Calculated properties

junction between In0.9375Ga0.0625As and AlAs0.25Sb0.75, pseudomorphic on In0.875Al0.125As(001)
functional: HSE06+SOC
CBO (AlAs0.25Sb0.75 − In0.9375Ga0.0625As): 1.24 eV
VBO (In0.9375Ga0.0625As − AlAs0.25Sb0.75): -0.0850 eV
calculated band gap of In0.9375Ga0.0625As: 0.322 eV
calculated band gap of AlAs0.25Sb0.75: 1.47 eV

junction between InAs0.9375Sb0.0625 and Al0.875Ga0.125Sb, pseudomorphic on InAs(001)
functional: HSE06+SOC
CBO (Al0.875Ga0.125Sb − InAs0.9375Sb0.0625): 1.33 eV
VBO (InAs0.9375Sb0.0625 − Al0.875Ga0.125Sb): -0.188 eV
calculated band gap of InAs0.9375Sb0.0625: 0.212 eV
calculated band gap of Al0.875Ga0.125Sb: 1.36 eV

junction between In0.375Ga0.625As and In0.25Al0.5625Ga0.1875As0.875Sb0.125, pseudomorphic on In0.375Ga0.625As(001)
functional: HSE06+SOC
CBO (In0.25Al0.5625Ga0.1875As0.875Sb0.125 − In0.375Ga0.625As): 0.624 eV
VBO (In0.375Ga0.625As − In0.25Al0.5625Ga0.1875As0.875Sb0.125): 0.131 eV
calculated band gap of In0.375Ga0.625As: 0.743 eV
calculated band gap of In0.25Al0.5625Ga0.1875As0.875Sb0.125: 1.50 eV

junction between ZnSe and Zn0.3125Cd0.6875S, pseudomorphic on Zn0.875Cd0.125Se(001)
functional: HSE06+SOC
CBO (Zn0.3125Cd0.6875S − ZnSe): -0.535 eV
VBO (ZnSe − Zn0.3125Cd0.6875S): 0.648 eV
calculated band gap of ZnSe: 2.25 eV
calculated band gap of Zn0.3125Cd0.6875S: 2.36 eV

Al0.0625Ga0.9375N/Al0.625Ga0.375N on AlN(0001)
functional: HSE06+SOC
CBO (Al0.625Ga0.375N − Al0.0625Ga0.9375N): 0.699 eV
calculated band gap of Al0.0625Ga0.9375N: 3.45 eV
calculated band gap of Al0.625Ga0.375N: 4.69 eV

junction between CdSe and CdSe0.6875Te0.3125, pseudomorphic on Zn0.125Cd0.875Se(001)
functional: HSE06+SOC
CBO (CdSe0.6875Te0.3125 − CdSe): 0.128 eV
VBO (CdSe − CdSe0.6875Te0.3125): -0.443 eV
calculated band gap of CdSe: 1.37 eV
calculated band gap of CdSe0.6875Te0.3125: 1.06 eV

junction between Al0.0625Ga0.9375As and In0.1875Ga0.8125As0.75Sb0.25, pseudomorphic on GaAs(001)
functional: HSE06+SOC
CBO (In0.1875Ga0.8125As0.75Sb0.25 − Al0.0625Ga0.9375As): -0.150 eV
VBO (Al0.0625Ga0.9375As − In0.1875Ga0.8125As0.75Sb0.25): -0.498 eV
calculated band gap of Al0.0625Ga0.9375As: 1.37 eV
calculated band gap of In0.1875Ga0.8125As0.75Sb0.25: 0.726 eV

junction between In0.125Ga0.875As0.125Sb0.875 and AlSb, pseudomorphic on GaSb(001)
functional: HSE06+SOC
CBO (AlSb − In0.125Ga0.875As0.125Sb0.875): 0.637 eV
VBO (In0.125Ga0.875As0.125Sb0.875 − AlSb): 0.416 eV
calculated band gap of In0.125Ga0.875As0.125Sb0.875: 0.404 eV
calculated band gap of AlSb: 1.46 eV

junction between CdSe and Zn0.3125Mg0.6875Te, pseudomorphic on ZnTe(110)
functional: HSE06+SOC
CBO (Zn0.3125Mg0.6875Te − CdSe): 1.55 eV
VBO (CdSe − Zn0.3125Mg0.6875Te): -0.474 eV
calculated band gap of CdSe: 1.38 eV
calculated band gap of Zn0.3125Mg0.6875Te: 2.46 eV

junction between Hg0.0625Zn0.9375Te and MgS, pseudomorphic on Zn0.52Cd0.48Se(110)
functional: HSE06+SOC
CBO (MgS − Hg0.0625Zn0.9375Te): -0.295 eV
VBO (Hg0.0625Zn0.9375Te − MgS): 2.52 eV
calculated band gap of Hg0.0625Zn0.9375Te: 1.76 eV
calculated band gap of MgS: 3.98 eV

Ge/Si0.1875Ge0.8125 on Si0.03Ge0.97(001)
functional: HSE06+SOC
CBO (Si0.1875Ge0.8125 − Ge): -0.00425 eV
VBO (Ge − Si0.1875Ge0.8125): 0.129 eV
calculated band gap of Ge: 0.715 eV
calculated band gap of Si0.1875Ge0.8125: 0.839 eV

junction between β-Al0.75In0.25GaO3 and β-Al1.5In0.25Ga0.25O3, pseudomorphic on β-Al0.5Ga1.5O3(001)
functional: a dielectric-dependent hybrid+SOC
CBO (β-Al1.5In0.25Ga0.25O3 − β-Al0.75In0.25GaO3): 0.466 eV
calculated band gap of β-Al0.75In0.25GaO3: 5.58 eV
calculated band gap of β-Al1.5In0.25Ga0.25O3: 6.31 eV